Computed values

When Al4TlRh5 (space group P4/mmm, tetragonal) (shear strain of +1.2% between the [100] and [001] directions) is calculated with HSE03, the electronic DOS in a window of about ±0.2 eV centered on the Fermi energy is 0.224 states/eV per atom, the strain energy E_s is 0.318 meV/atom and the τ is 0.612 GPa.